First-principles data

Within DFT-r2SCAN, the (111) surface of L12 TiCo3 (Pm-3m) is found to have a work function of 4.93 eV.

Within r2SCAN+rVV10, the (113) surface of Hg4In5Te (C2/m) is found to have a work function of 4.05 eV.

Experiment gives NiSi2 (Fm-3m) a work function of 5.03 eV. Within DFT-r2SCAN, the (311) surface plane of nickel silicide (NiSi<sub>2</sub>) (Fm-3m, #225) (non-spin-polarized) is found to have a work function of 4.98 eV.

The (111) surface of Pd6Ag2P (Fm-3m) was studied in DFT-r2SCAN, where its work function equals 4.75 eV.

Within DFT-r2SCAN, the (110) surface of LaAlGe (I41md) is found to have a work function of 3.59 eV.

Within DFT-r2SCAN, the (110) surface of Ag5Au3 (Cmmm) is found to have a work function of 4.53 eV.

Within DFT-r2SCAN, the (121) surface plane of ZrNiIr intermetallic (Imma, #74) (non-spin-polarized) is found to have a work function of 4.32 eV.

The (001) surface plane of NbSiAs (P4/nmm, #129) was studied in DFT-r2SCAN, where its work function equals 5.16 eV.

Within DFT-r2SCAN, the (310) surface plane of NaAu<sub>4</sub>In<sub>2</sub> intermetallic (I4/mcm, #140) is found to have a work function of 4.07 eV.

Within DFT-r2SCAN, the (001) surface of Sr3Zn4 (Immm) is found to have a work function of 2.44 eV.

The (100) surface plane of tungsten germanide (W<sub>5</sub>Ge<sub>3</sub>) (I4/mcm, #140) was studied in DFT-r2SCAN, where its work function equals 4.19 eV.

Within DFT-r2SCAN, the (310) surface of Zr2N (P42/mnm) is found to have a work function of 3.75 eV.

The (101) surface plane of AcIr<sub>2</sub>In<sub>2</sub> intermetallic (I4/mmm, #139) was studied in r2SCAN+rVV10, where its work function equals 3.25 eV.

the (11-20) ErFe6Ge6 surface (P6/mmm, no. 191) was studied in DFT-r2SCAN, where its work function equals 4.02 eV.

The (201) surface plane of Y<sub>2</sub>Ni<sub>2</sub>In intermetallic (P4/mbm, #127) (non-spin-polarized) was studied in DFT-r2SCAN, where its work function equals 3.53 eV.

The (21-34) surface of In3SnO6 (R-3) was studied in DFT-r2SCAN, where its work function equals 4.18 eV.

Within DFT-r2SCAN, the (102) surface plane of Mo<sub>5</sub>Mn intermetallic (P4/mmm, #123) is found to have a work function of 4.35 eV.

Within DFT-r2SCAN, the (011) surface plane of Sm<sub>2</sub>Ir<sub>2</sub>Cu intermetallic (Immm, #71) is found to have a work function of 3.80 eV.

The (120) surface plane of o-Fe<sub>3</sub>B was studied in DFT-r2SCAN, where its work function equals 4.14 eV.

Within DFT-r2SCAN, the (101) surface plane of MgCoNi intermetallic (Imma, #74) is found to have a work function of 3.38 eV.

The (201) surface plane of lutetium nickel phosphide (LuNi<sub>4</sub>P<sub>2</sub>) (P4<sub>2</sub>/mnm, #136) (non-spin-polarized) was studied in DFT-r2SCAN, where its work function equals 4.27 eV.

Within DFT-r2SCAN, the (0001) surface of GdTaB4 (P6/mmm) is found to have a work function of 3.37 eV.

Within r2SCAN+rVV10, the (100) surface plane of Th<sub>2</sub>Rh<sub>2</sub>Hg intermetallic (P4/mbm, #127) is found to have a work function of 3.85 eV.

Within DFT-r2SCAN, the (11-20) surface plane of antiperovskite GaFe<sub>3</sub>C is found to have a work function of 4.38 eV.

Within DFT-r2SCAN, the (110) surface plane of YZr<sub>3</sub>Ir<sub>2</sub> intermetallic (Fd-3m, #227) is found to have a work function of 3.59 eV.

Within DFT-r2SCAN, the (015) surface plane of ReNi<sub>2</sub> intermetallic (Immm, #71) (non-spin-polarized) is found to have a work function of 5.38 eV.

The (010) surface plane of PdIn<sub>6</sub>Sn<sub>2</sub> intermetallic (Amm2, #38) was studied in r2SCAN+rVV10, where its work function equals 4.19 eV.

As measured, V2O3 (R-3c) has a work function of 4.9 eV (photoemission spectroscopy). The (11-20) surface plane of karelianite (V<sub>2</sub>O<sub>3</sub>) was studied in DFT-r2SCAN, where its work function equals 4.30 eV.

The (10-12) surface plane of HfTaFe<sub>4</sub> intermetallic (P-3m1, #164) was studied in r2SCAN+rVV10, where its work function equals 3.89 eV.

Measurements on Dy (A3 (hcp), P63/mmc) find a work function of 3.09 eV (thermionic). Within r2SCAN+rVV10, the (10-13) surface plane of Dy (P6<sub>3</sub>/mmc, #194) is found to have a work function of 3.17 eV.

The (130) surface plane of LaGeBi (Cmcm, #63) was studied in r2SCAN+rVV10, where its work function equals 3.61 eV.

Within DFT-r2SCAN, the (112) surface plane of hafnium titanium antimonide (HfTiSb) (I4/mmm, #139) is found to have a work function of 3.95 eV.